Li3CuO2 [Ibam] was studied in HSE06, where its calculated band-gap energy equals 3.14 eV. tetragonal Al1 Ga1 Mg1 N4 Sn1 [P-421c] was studied in HSE06, where its calculated smallest direct gap equals 1.90 eV. Within HSE06+D3, orthorhombic F1 Ga8 H1 N8 O3 Zn3 [Pmn21] is found to have a calculated band-gap energy of 2.48 eV. cubic Ag1 Nb3 [Pm-3n] was studied in r2SCAN (remark: the magnetic order is undecided), where its net magnetization equals 0.18 μB per atom.